Simulation summary

[r2SCAN on r2SCAN+rVV10 geometries] pristine Ru(0001), surface Ru atom (bonded to H and 9 Ru, and to C of the adsorbate; 0.1 Å above the adsorbate-free surface's top heavy atom) beside reacted Hf(MeCp)2Me(OMe) (split into C13H17HfO (on Ru) and CH3 (on Ru)), coverage 0.63 × 10¹⁴ cm⁻² (remark: other products may be lower): net Bader charge of the ruthenium atom in the ground state = -0.02 e, atoms-in-molecules (AIM) charge on Ru with the core vacancy present and its charge counted = -0.28 e
[r2SCAN on r2SCAN+rVV10 geometries] clean (110)-oriented RuAl surface, surface Ru atom (bonded to 6 Al and 4 Ru, and to 2 Cl of the adsorbate; 0.2 Å above the adsorbate-free surface's top heavy atom) beside reacted SOCl2 (split into OS (on Al and Ru) and 2 × Cl (on Al and Ru)), coverage 1.00 × 10¹⁴ cm⁻² (remark: other products may be lower): net Bader charge of the ruthenium atom in the ground state = -1.19 e, atoms-in-molecules (AIM) charge on Ru with the core vacancy present and its charge counted = -1.10 e